Simulation summary

the hafnium titanium oxide HfTiO4 [Pmn2_1] (uniaxial strain ∥ [010]: +3%) was studied in DFT-PBEsol (remark: doubtful), where its hole mass (harmonic mean over directions) equals 2.442 m_e.
the aluminum indium tungsten oxide Al5InWO12 [P1] ((001) in-plane biaxial strain of -0.5%) was studied in DFT-PBEsol (remark: doubtful), where its hole mass (harmonic mean over directions) equals 3.373 m_e.
Within LDA+SOC, zinc-blende CdS [F-43m] (at 1 GPa) is found to have a hole mass (harmonic mean over directions) of 0.251 m_e. In experiments on CdS (P63mc) at ambient pressure, the hole mass is 0.8 m_e (300 K).
Within DFT-r2SCAN, the potassium scandium tin oxide KScSn2O6 [P4/mmm] is found to have a hole mass (harmonic mean over directions) of 1.450 m_e.
Within mBJ, insoluble anhydrite (CaSO4) (uniaxial strain ∥ [100]: -1.6%) (remark: doubtful) is found to have a hole mass (harmonic mean over directions) of 4.481 m_e.
Within TPSS, tetragonal TiBaO3 (uniaxial strain ∥ [001]: +1%) (remark: doubtful) is found to have a hole mass (harmonic mean over directions) of 1.272 m_e.
Within GLLB-SC, the calcium magnesium antimonide CaMg2Sb2 [P-3m1] (uniaxial strain ∥ [1-100]: -1.2%) is found to have a hole mass (harmonic mean over directions) of 0.283 m_e.
An ultrathin sheet of MoW2S3Se3 (ε_biax = +1% in plane) was studied in GLLB-SC (remark: doubtful), where its hole mass (harmonic mean over directions) equals 0.462 m_e.